First-principles data

We ran r²SCAN on a Ba₃In₂Ge₂(100) slab (Immm) (6.7 Å film) and found that its computed bandgap energy is 0.00 eV. We ran HSE06 on the (110) surface of TiNb4 (C2/m) (13.0 Å film) and found that its computed bandgap energy is 0.00 eV.